Calculated properties

GGA-PBEsol predicts that Be-substituted rocksalt ZnO (1 Be_Zn per 16-f.u. cell) (R3m, cell relaxed at zero pressure, pseudocubic frame with a ≤ b ≤ c) (remark: not checked against measurements; includes local shifts around the defects) has a mean polar off-centring of zinc along the a axis of 0.038 Å, a site-averaged Zn polar displacement δb of 0.038 Å, a polar displacement parallel to c averaged over zinc sites of 0.038 Å and a P_ion (formal charges) of 17.9 μC cm⁻².